First-principles data

[ωB97M-V/C-PCM//B3LYP-D4] the aqueous cleavage of the Si-O bond of Si(CH3)2-O in the ring Si(CH3)2O(SiH2O)3 (a cluster model of a low-k organosilicate) by water (helped by H3PO4), 3 further explicit waters, etchant at 1 mol/L, direct path with no adduct (remark: this method missed its lab check): G(reactant complex) − G(separated reactants) at 25 °C = 26.6 kJ mol⁻¹, Gibbs free energy of the transition state (Si–O formation, Si–O cleavage and 2 H transfers) relative to the separated reactants at 25 °C = 112.3 kJ mol⁻¹, relative Gibbs energy of the post-reaction complex (25 °C, separated reactants as zero) = 34.1 kJ mol⁻¹